initially clean asymmetric-dimer Si(100)-p(2×2) with Br added to a coverage of 8.5 × 10¹⁴ atoms/cm², recoil ejection of SiBr3 from the surface, recoil: 2.623 eV to whole SiBr₃, direction: outward normal, surface attachment: 1 Si-Si bond, depth of group's Si below highest atom: 1.48 Å, cell: 1.18 nm², temperature: 0 K, one trajectory
functional: r²SCAN molecular dynamics
remark: may be off, as the trajectory didn't conserve energy well
E_kin,⊥(SiBr₃) at t = 39.58 fs: 2.12 eV
E_kin,⊥(SiBr₃) at t = 83.3 fs: 1.38 eV
E_kin,⊥(SiBr₃) at t = 146.89 fs: 0.47 eV
E_kin,⊥(SiBr₃) at t = 293.96 fs: 0.10 eV
E_kin,⊥(SiBr₃) at t = 484.74 fs: 0.08 eV